First-principles data

crystal; space group; method; result
C₁₆H₁₄Br₂N₂; P2₁/c; r2SCAN+rVV10; "mean atoms-in-molecules (AIM) charge on C 0.11 e; mean atoms-in-molecules (AIM) charge on H 0.06 e; mean atoms-in-molecules (AIM) charge on N -1.24 e; mean atoms-in-molecules (AIM) charge on Br -0.09 e"
V4AlC2S; P-6m2; r2SCAN; "mean atoms-in-molecules (AIM) charge on V 1.24 e; mean atoms-in-molecules (AIM) charge on Al -0.26 e; mean atoms-in-molecules (AIM) charge on C -1.78 e; mean atoms-in-molecules (AIM) charge on S -1.15 e"
InAg₂TeSe₄; I4̄m2; r2SCAN; "mean atoms-in-molecules (AIM) charge on Ag 0.40 e; mean atoms-in-molecules (AIM) charge on In 1.12 e; mean atoms-in-molecules (AIM) charge on Te 0.60 e; mean atoms-in-molecules (AIM) charge on Se -0.63 e"
Co2OF3; Cmcm; r2SCAN+U; "mean atoms-in-molecules (AIM) charge on Co 1.67 e; mean atoms-in-molecules (AIM) charge on O -1.05 e; mean atoms-in-molecules (AIM) charge on F -0.76 e"
Co₂RbCs₃Cl₈; P3̄m1; r2SCAN+U+rVV10; "mean atoms-in-molecules (AIM) charge on Cs 0.89 e; mean atoms-in-molecules (AIM) charge on Rb 0.84 e; mean atoms-in-molecules (AIM) charge on Co 1.22 e; mean atoms-in-molecules (AIM) charge on Cl -0.74 e"
AlTaTiC; P6₃mc; r2SCAN; "mean atoms-in-molecules (AIM) charge on Ti 1.44 e; mean atoms-in-molecules (AIM) charge on Ta 1.05 e; mean atoms-in-molecules (AIM) charge on Al -0.48 e; mean atoms-in-molecules (AIM) charge on C -2.01 e"
Ni₂Mg₃Si₄; C2/m; r2SCAN; "mean atoms-in-molecules (AIM) charge on Mg 1.63 e; mean atoms-in-molecules (AIM) charge on Ni -0.90 e; mean atoms-in-molecules (AIM) charge on Si -0.77 e"
LiTl2AlCl6; Fm-3m; r2SCAN; "mean atoms-in-molecules (AIM) charge on Li 0.92 e; mean atoms-in-molecules (AIM) charge on Tl 0.80 e; mean atoms-in-molecules (AIM) charge on Al 2.48 e; mean atoms-in-molecules (AIM) charge on Cl -0.83 e"
ZnCu₃Rb₂F₁₂; R3̄m; r2SCAN; "mean atoms-in-molecules (AIM) charge on Rb 0.94 e; mean atoms-in-molecules (AIM) charge on Cu 1.67 e; mean atoms-in-molecules (AIM) charge on Zn 1.55 e; mean atoms-in-molecules (AIM) charge on F -0.70 e"
In₂Rh₅Zr; I4/mmm; r2SCAN; "mean atoms-in-molecules (AIM) charge on Zr 1.78 e; mean atoms-in-molecules (AIM) charge on Rh -0.60 e; mean atoms-in-molecules (AIM) charge on In 0.61 e"
Ag₅MgCa₁₂; Immm; r2SCAN; "mean atoms-in-molecules (AIM) charge on Ca 1.12 e; mean atoms-in-molecules (AIM) charge on Mg -2.95 e; mean atoms-in-molecules (AIM) charge on Ag -2.11 e"
Rb2HgTeO4; I-4; r2SCAN+rVV10; "mean atoms-in-molecules (AIM) charge on Rb 0.87 e; mean atoms-in-molecules (AIM) charge on Hg 0.03 e; mean atoms-in-molecules (AIM) charge on Te 3.10 e; mean atoms-in-molecules (AIM) charge on O -1.22 e"
Au₆CaSr; Pm3̄; r2SCAN; "mean atoms-in-molecules (AIM) charge on Sr 1.40 e; mean atoms-in-molecules (AIM) charge on Ca 1.45 e; mean atoms-in-molecules (AIM) charge on Au -0.47 e"
AlMgY; P6₃/mmc; r2SCAN; "mean atoms-in-molecules (AIM) charge on Y 1.28 e; mean atoms-in-molecules (AIM) charge on Mg 1.32 e; mean atoms-in-molecules (AIM) charge on Al -2.59 e"
Zn₁₆PdHf₂; R3m; r2SCAN; "mean atoms-in-molecules (AIM) charge on Hf 1.50 e; mean atoms-in-molecules (AIM) charge on Pd -0.78 e; mean atoms-in-molecules (AIM) charge on Zn -0.14 e"
La₂I₃Cl₃; P6̄; r2SCAN+rVV10; "mean atoms-in-molecules (AIM) charge on La 2.00 e; mean atoms-in-molecules (AIM) charge on I -0.58 e; mean atoms-in-molecules (AIM) charge on Cl -0.75 e"
Ni₂Co; C2/m; r2SCAN; "mean atoms-in-molecules (AIM) charge on Co 0.13 e; mean atoms-in-molecules (AIM) charge on Ni -0.07 e"
NiU₆; I4/mcm; r2SCAN; "mean atoms-in-molecules (AIM) charge on U 0.15 e; mean atoms-in-molecules (AIM) charge on Ni -0.88 e"
Pu₂TlF₈; C2/m; r2SCAN+U; "mean atoms-in-molecules (AIM) charge on Tl 0.92 e; mean atoms-in-molecules (AIM) charge on Pu 2.62 e; mean atoms-in-molecules (AIM) charge on F -0.77 e"
X1-La₂SiO₅; -; r2SCAN; "mean atoms-in-molecules (AIM) charge on La 2.19 e; mean atoms-in-molecules (AIM) charge on Si 3.29 e; mean atoms-in-molecules (AIM) charge on O -1.54 e"
UNa₂Se₄; Cmmm; r2SCAN+rVV10; "mean atoms-in-molecules (AIM) charge on Na 0.86 e; mean atoms-in-molecules (AIM) charge on U 1.98 e; mean atoms-in-molecules (AIM) charge on Se -0.92 e"
MoVTi₂; Fm3̄m; r2SCAN; "mean atoms-in-molecules (AIM) charge on Ti 0.96 e; mean atoms-in-molecules (AIM) charge on V -0.06 e; mean atoms-in-molecules (AIM) charge on Mo -1.87 e"
AgLuTe₂; P4̄2₁m; r2SCAN+rVV10; "mean atoms-in-molecules (AIM) charge on Ag 0.12 e; mean atoms-in-molecules (AIM) charge on Lu 1.81 e; mean atoms-in-molecules (AIM) charge on Te -0.97 e"
AuSr₈P₅; I4̄; r2SCAN+rVV10; "mean atoms-in-molecules (AIM) charge on Sr 1.39 e; mean atoms-in-molecules (AIM) charge on Au -1.07 e; mean atoms-in-molecules (AIM) charge on P -2.01 e"